Computed values

At the G0W0@ωB97X-D3(BJ)//ωB97X-D3(BJ) level, gaseous Y(NEtMe)2(OH) (name: bis(ethylmethylamido)(hydroxo)yttrium) (remark: not checked against measurements) shows a binding energy of occupied level 7, counted from the highest, with levels of like energy grouped of 12.3 eV, a binding energy of occupied level 8, counted from the highest, with levels of like energy grouped of 13.2 eV, a binding energy of occupied level 9, counted from the highest, with levels of like energy grouped of 14.1 eV, a binding energy of occupied level 10, counted from the highest, with levels of like energy grouped of 14.5 eV, a binding energy of occupied level 11, counted from the highest, with levels of like energy grouped of 14.8 eV and a binding energy of occupied level 12, counted from the highest, with levels of like energy grouped of 15.2 eV.
According to G0W0@ωB97X-D3(BJ)//ωB97X-D3(BJ), gaseous HfClBr (name: bromochlorohafnium) (remark: not checked against measurements; spin-contaminated) has a binding energy of occupied level 7, counted from the highest, with levels of like energy grouped of 24.7 eV.
At the G0W0@ωB97X-D3(BJ)//ωB97X-D3(BJ) level, gaseous PtOCl2 (name: dichlorooxoplatinum) (remark: not checked against measurements; a ground state's spin is unsure) shows a binding energy of occupied level 7, counted from the highest, with levels of like energy grouped of 12.2 eV, a binding energy of occupied level 8, counted from the highest, with levels of like energy grouped of 12.2 eV, a binding energy of occupied level 9, counted from the highest, with levels of like energy grouped of 12.3 eV, a binding energy of occupied level 10, counted from the highest, with levels of like energy grouped of 12.6 eV, a binding energy of occupied level 11, counted from the highest, with levels of like energy grouped of 12.8 eV and a binding energy of occupied level 12, counted from the highest, with levels of like energy grouped of 12.9 eV.
At the G0W0@ωB97X-D3(BJ)//ωB97X-D3(BJ) level, gaseous MoO2Cl2(OMe2) (name: dichloro(dimethyl ether)dioxomolybdenum) (remark: not checked against measurements) shows a binding energy of occupied level 7, counted from the highest, with levels of like energy grouped of 12.8 eV, a binding energy of occupied level 8, counted from the highest, with levels of like energy grouped of 13.8 eV, a binding energy of occupied level 9, counted from the highest, with levels of like energy grouped of 14.3 eV, a binding energy of occupied level 10, counted from the highest, with levels of like energy grouped of 14.3 eV, a binding energy of occupied level 11, counted from the highest, with levels of like energy grouped of 14.6 eV and a binding energy of occupied level 12, counted from the highest, with levels of like energy grouped of 14.6 eV.
At the G0W0@ωB97X-D3(BJ)//ωB97X-D3(BJ) level, gaseous Ta(NEtMe) (name: (ethylmethylamido)tantalum) (remark: not checked against measurements) shows a binding energy of occupied level 7, counted from the highest, with levels of like energy grouped of 11.7 eV, a binding energy of occupied level 8, counted from the highest, with levels of like energy grouped of 12.7 eV, a binding energy of occupied level 9, counted from the highest, with levels of like energy grouped of 13.3 eV, a binding energy of occupied level 10, counted from the highest, with levels of like energy grouped of 14.1 eV, a binding energy of occupied level 11, counted from the highest, with levels of like energy grouped of 14.3 eV and a binding energy of occupied level 12, counted from the highest, with levels of like energy grouped of 15.0 eV.
According to G0W0@ωB97X-D3(BJ)//ωB97X-D3(BJ), gaseous SiCl(OMe) (name: chloro(methoxo)silicon) has a binding energy of occupied level 7, counted from the highest, with levels of like energy grouped of 18.0 eV.
According to G0W0@ωB97X-D3(BJ)//ωB97X-D3(BJ), gaseous SCl (name: sulfur monochloride) (remark: not checked against measurements) has a binding energy of occupied level 7, counted from the highest, with levels of like energy grouped of 14.7 eV, a binding energy of occupied level 8, counted from the highest, with levels of like energy grouped of 15.1 eV, a binding energy of occupied level 9, counted from the highest, with levels of like energy grouped of 21.0 eV, a binding energy of occupied level 10, counted from the highest, with levels of like energy grouped of 22.0 eV and a binding energy of occupied level 11, counted from the highest, with levels of like energy grouped of 27.5 eV.
At the G0W0@ωB97X-D3(BJ)//ωB97X-D3(BJ) level, gaseous MoCp(NH2)2 (name: diamido(cyclopentadienyl)molybdenum) (remark: not checked against measurements; a ground state's spin is unsure) shows a binding energy of occupied level 7, counted from the highest, with levels of like energy grouped of 9.1 eV, a binding energy of occupied level 8, counted from the highest, with levels of like energy grouped of 9.4 eV, a binding energy of occupied level 9, counted from the highest, with levels of like energy grouped of 9.6 eV, a binding energy of occupied level 10, counted from the highest, with levels of like energy grouped of 9.7 eV, a binding energy of occupied level 11, counted from the highest, with levels of like energy grouped of 10.1 eV and a binding energy of occupied level 12, counted from the highest, with levels of like energy grouped of 11.8 eV.